r2SCAN+rVV10 run on Br12 Mg5 Sr1 [C2/m, no. 12] finished: energy above the ground-state hull = 33 meV per atom, cohesive energy (E_coh) = 3.40 eV atom⁻¹, density = 3.84 g/cm³